According to DFT-HSE06, orthorhombic Zr5Sb (Cmmm, no. 65) (remark: doubtful: it includes the strain energy of another functional's geometry) has a formation energy of -0.3 eV/atom.
According to DFT-HSE06, Zn4As3P5 (P1) has a formation energy of -0.3 eV/atom.
At the PET-MAD-S 1.6 (machine-learned potential) level, calcium acetylide-II shows a formation energy of -0.2 eV/atom. When CaC2 (I4/mmm) is measured, the formation enthalpy is -62.7 kJ/mol (298 K).
According to RPA@r²SCAN, trigonal Zr2O (P-3m1, no. 164) has a formation energy of -1.9 eV/atom.
According to DFT-r2SCAN, orthorhombic ordered Hf1.5Ti0.5Fe (Amm2, no. 38) (remark: doubtful) has a formation energy of 0.0 eV/atom.
According to SCAN, cubic Zr2Pt6B (Fm-3m, no. 225) (remark: doubtful: it includes the strain energy of another functional's geometry) has a formation energy of -0.9 eV/atom.
At the PET-OMAD-S (machine-learned potential) level, orthorhombic ZrSi4C3Ge2 (Imm2, no. 44) (remark: doubtful: it includes the strain energy of another functional's geometry) shows a formation energy of 0.1 eV/atom.
At the DFT-r2SCAN level, β-TiIr (Pm-3m, no. 221) shows a formation energy of -0.9 eV/atom.
At the rSCAN level, Al3BNP3 (Cm) (remark: doubtful: it includes the strain energy of another functional's geometry) shows a formation energy of -0.5 eV/atom.
At the DFT (LDA) level, monoclinic ordered Sn1.5Ge2.5Pb3 (Cm, no. 8) (remark: doubtful: it includes the strain energy of another functional's geometry) shows a formation energy of 0.2 eV/atom.
At the PET-OMat-S (machine-learned potential) level, orthorhombic CoNi5 (Cmmm, no. 65) shows a formation energy of 0.0 eV/atom.
According to r²SCAN+rVV10, Ge4H8N2S2 (C2/c) has a formation energy of 0.1 eV/atom.
At the BEEF-vdW level, monoclinic Pd2F5 (C2/c, no. 15) (remark: doubtful: it includes the strain energy of another functional's geometry) shows a formation energy of -1.2 eV/atom.
At the r²SCAN-L level, GaB3N3P (Imm2) (remark: doubtful: it includes the strain energy of another functional's geometry) shows a formation energy of -0.3 eV/atom.
According to rev-vdW-DF2, orthorhombic Sr3PbH2 (Cmcm, no. 63) (remark: doubtful: it includes the strain energy of another functional's geometry) has a formation energy of -0.6 eV/atom.
At the DFT-r2SCAN level, rhombohedral MgMn2GeO6 (R3, no. 146) (remark: not the ground state) shows a formation energy of -2.2 eV/atom.